Crystal; Symmetry; Case; Method; Remark; Result
cubic AlCo; Pm-3m; (110) biaxial tension, equal in-plane strains, zero out-of-plane normal stress; PBEsol; -; "true stress averaged over the two in-plane directions at ε_biax = 12% 24.2 GPa; true stress averaged over the two in-plane directions at ε_biax = 14% 24.1 GPa; true stress averaged over the two in-plane directions at ε_biax = 16% 23.0 GPa"
cubic GaSb; F-43m; (100) biaxial tension, equal in-plane strains, zero out-of-plane normal stress; PBEsol; -; "true stress averaged over the two in-plane directions at ε_biax = 0.8% 0.65 GPa; true stress averaged over the two in-plane directions at ε_biax = 2% 1.56 GPa; true stress averaged over the two in-plane directions at ε_biax = 4% 2.88 GPa; true stress averaged over the two in-plane directions at ε_biax = 6% 3.97 GPa; true stress averaged over the two in-plane directions at ε_biax = 8% 4.84 GPa; true stress averaged over the two in-plane directions at ε_biax = 10% 5.45 GPa"
Al3Sc; Pm-3m; L12 structure, in biaxial tension in (110), equal strains in the plane, free along its normal; PBEsol; past the first instability in r2SCAN; "true stress averaged over the two in-plane directions at ε_biax = 14% 14.8 GPa; true stress averaged over the two in-plane directions at ε_biax = 16% 15.4 GPa; true stress averaged over the two in-plane directions at ε_biax = 18% 15.7 GPa; true stress averaged over the two in-plane directions at ε_biax = 20% 15.7 GPa; true stress averaged over the two in-plane directions at ε_biax = 22% 15.6 GPa; true stress averaged over the two in-plane directions at ε_biax = 24% 15.5 GPa"